Calculated properties

Compound, Space group, Method, Remark, Mixing enthalpy with respect to R3m MoS2 and R3m WS2 [meV/atom]
Mo2WS6, Cm, LDA, doubtful: it includes the strain energy of another functional's geometry, -2.139